DFT results

Compound & Symmetry & Functional & Result \\
\hline
Li2MgW2O8 & P-1 & r2SCAN + spin-orbit coupling & valence spin splitting 0.00 meV; valence spin splitting coefficient α 0.00 eV Å; conduction spin splitting 0.00 meV; conduction spin splitting coefficient α 0.00 eV Å \\
C₂₀H₁₄N₆PdS₄ & No. 2 & r2SCAN+rVV10 shifted to the HSE06 gap & calculated onset above band gap 0.12 eV; onset of direct absorption at 10 per μm 1.24 eV; direct absorption at 589 nm 0.70 per μm; efficiency of an ideal solar cell 0.5 μm thick by direct absorption 12.1 % \\